First-principles data

r2SCAN+rVV10 with HSE06 band edges run on Ga2AsP(100) (P-4m2) [zincblende (110)] on a SrZnF4(001) (I4_1/a) substrate, coincidence cell 2 finished: valence offset (film less substrate) = 4.84 eV, conduction offset (film less substrate) = -1.06 eV
DFT-r2SCAN run on NiHf3Si3 (C2/m) finished: magnetic moment = 0.00 μB per atom
r2SCAN+rVV10 run on K3Sb(0001) (P6_3/mmc) deposited on Si(110) (Fd-3m), coincidence cell 3 finished: work of separation = 0.881 J/m², shortest distance across = 2.68 Å, interface dipole = -3.06 eV
r2SCAN+rVV10 with HSE06 band edges run on CoPt(100) (P4/mmm) on HfO2(001) (P4_2/nmc), coincidence cell 2 (remark: this method failed a lab check: a barrier's change between two metals on one substrate) finished: electron barrier = 1.73 eV, hole barrier = 4.58 eV
r2SCAN+rVV10 run on Pb(111)–La-ended La2SiO5(010) interface (remark: this method failed a lab check: a work of adhesion's change between two substrates) finished: work of separation = 0.530 J/m², work of adhesion (at most twice the metal's surface energy) = 0.527 J/m², contact angle = 82.4 degrees
DFT-r2SCAN run on RhSi on an InP(100) substrate finished: interface energy = 1.23 J/m²
r2SCAN with HSE06 band edges run on CaZr on amorphous Al2O3 (remark: a learned potential made the glass; doubtful) finished: hole barrier = 5.16 eV
r2SCAN+rVV10 run on RbI(110) (Fm-3m) deposited on Ge2ON2(110) (Cmc2_1) finished: work of separation = 0.760 J/m², shortest distance across = 2.59 Å, interface dipole = -1.14 eV
r2SCAN+rVV10 run on Sb2Te(0001) (P-3m1) deposited on NbN(10-11) (P-6m2) finished: work of separation = 2.40 J/m², shortest distance across = 2.79 Å, contact potential = 1.14 eV
r2SCAN+rVV10 with HSE06 band edges run on Ni(110) (Fm-3m) on GaSb(110) (F-43m) (remark: this method failed a lab check: a barrier's change between two metals on one substrate) finished: electron barrier = 0.459 eV, hole barrier = 0.155 eV
r2SCAN with HSE06 band edges run on Ag on an InGaP2(110) substrate (remark: this method failed a lab check: a barrier's change between two contacts on one III–V crystal; this method failed a lab check: a barrier's change between two nitrides or other such compounds on Si or Ge) finished: electron barrier = 1.10 eV, hole barrier = 0.632 eV
r2SCAN+rVV10 run on rock-salt lead telluride (Fm-3m) finished: formation energy = -0.49 eV per atom; vs expt.: formation enthalpy = -69.1 kJ/mol
r2SCAN+rVV10 run on Fm-3m PbTe(100) on P4/nmm LaOBr(001) finished: work of separation = 0.232 J/m², shortest distance across = 3.65 Å, interface dipole = 0.0693 eV
r2SCAN with HSE06 band edges run on YSi on a Si(111) substrate finished: electron barrier = 0.441 eV, hole barrier = 0.678 eV
DFT-r2SCAN run on amorphous SiO2/HfO2 with a mixed-oxide dipole layer (75% Zr, 25% Ba) (remark: a learned potential made the glass) finished: threshold shift = -0.476 V, added thickness = 2.76 Å, energy per cation from its crystalline oxide = -0.179 eV
r2SCAN+rVV10 with HSE06 band edges run on Im-3m Ta(110) on R-3c IrF3(01-12), fit 4 (remark: this method failed a lab check: a barrier's change between two metals on one substrate) finished: electron barrier = 2.25 eV, hole barrier = 0.980 eV